Computed values

1. cubic Al2Pd (Fm-3m), (111) face, 17.2 Å film: LDA (VWN) (remark: doubtful: it includes the strain energy of another functional's geometry) surface energy γ 1.21 J m⁻²